KMoSe2 (P-1) / r2SCAN / net magnetic moment: 0.0 μB/atom
tetragonal AcSbTe (P4/nmm, No. 129) / r2SCAN / net magnetic moment: 0.0 μB/atom
monoclinic WTcCl<sub>7</sub> (C2/m, No. 12) / r2SCAN+U+rVV10 / net magnetic moment: 0.0 μB/atom
tetragonal PdCu<sub>4</sub> (I4/m, No. 87) / r2SCAN / net magnetic moment: 0.0 μB/atom